DFT results

Within GGA-PBEsol, α-molybdenum monoboride (remark: not checked against measurements) is found to have a ρλ along the a axis at constant λ of 9.18 ×10⁻¹⁶ Ω m², a ρλ along the c axis at constant λ of 13.6 ×10⁻¹⁶ Ω m² and an orientation-averaged ρ₀λ figure of merit in the constant-mean-free-path approximation of 10.3 ×10⁻¹⁶ Ω m².
NiAl in Pm-3m (in shear on (110) along [1-10], other stresses relaxed) was studied in RPBE, where its true stress in shear at 42% strain equals 13.6 GPa and its true stress in shear at 45.5% strain equals 15.5 GPa.
The band of the Si-O stretch of OH bonded to Si (mixed with the motion of the slab's own bonds; 5 modes per cell) at the reacting site after the step O-SiMe3* + Si2Cl6 → O-Si(SiCl3)Cl2* + SiMe3Cl (earlier: SiMe3(NMe2) binds at O-H and loses NMe2 as HNMe2; SiCl3 = trichlorosilyl) on α-cristobalite SiO2(101) with 4.9 single silanols per nm² (1.6 nm² cell) was studied in r2SCAN+rVV10 (remark: such values missed their lab check in r2SCAN+rVV10; the product may have lower forms), where its intensity-weighted mean harmonic frequency equals 963 cm-1 and its harmonic frequency with H replaced by D equals 937 cm-1.
The band of the O-H stretch of OH bonded to two Al (3 modes per cell) at the reacting site after the step O-H* + HfI4 → O-HfI3* + HI on hydroxylated (0001) surface of α-Al2O3 at a bridging OH coverage of 15.3 nm⁻² (cell area 1.4 nm²) was studied in rev-vdW-DF2 (remark: not checked against measurements; the product may have lower forms), where its surface-normal component of the infrared intensity per cell equals 94 km/mol.